Calculated properties

When a (110) film of Ti3W2Zn (about 9 Å thick) is calculated with r2SCAN, the density of states within about 0.2 eV of the Fermi energy is 1.218 states/eV per atom.
When N₅Zr₄ in I4/m, No. 87 is calculated with r2SCAN, the density of states within about 0.2 eV of the Fermi energy is 0.190 states/eV per atom.
When the (110) surface plane of MgSr₂Zn in P4/mmm, No. 123 (11.0 Å film) is calculated with r2SCAN+SOC (remark: doubtful), the density of states within about 0.2 eV of the Fermi energy is 0.938 states/eV per atom.
When Al₂LaY in P4/mmm, No. 123 is calculated with LDA, the density of states within about 0.2 eV of the Fermi energy is 0.420 states/eV per atom and the mean Fermi velocity ⟨vF⟩ is 4.651 10⁵ m/s.